DFT results

According to HSE06 on r²SCAN+rVV10 geometries, monoclinic (P21/c) HfO₂ with Sc on 6.25% of cation sites and H on 3.12% of anion sites (zero stress, one Hf₃₀Sc₂O₆₂H₂ special quasirandom structure (SQS)) (remark: not checked against measurements) has a relative energy with respect to the ferroelectric Pca2_1 phase of -74.6 meV per formula unit. At the r²SCAN+rVV10 level, non-polar orthorhombic (Pbcn) HfO2 with C on 3.12% of the anion sites and compensating vacancies on 3.12% of the O sites (stress-free, Hf32C2O60 cell) (remark: not checked against measurements) shows a relative energy with respect to the ferroelectric Pca2_1 phase of 105.3 meV per formula unit. According to r²SCAN+rVV10, (Ca, Nb)-codoped t-HfO₂ (P42/nmc) with dopants on 3.12% and 6.25% of cation sites, respectively (zero stress, one Hf₂₉Nb₂CaO₆₄ special quasirandom structure (SQS)) (remark: this method missed its lab check; the tetragonal cell is distorted, and is tetragonal only on average) has a relative energy with respect to the ferroelectric Pca2_1 phase of 52.2 meV per formula unit. According to r²SCAN+rVV10, antipolar orthorhombic (Pbca) Hf0.5Zr0.5O2 with C on 1.56% of the anion sites and compensating vacancies on 1.56% of the O sites (stress-free, one quasi-random Hf16Zr16CO62 cell) (remark: not checked against measurements) has a relative energy with respect to the ferroelectric Pca2_1 phase of -11.7 meV per formula unit.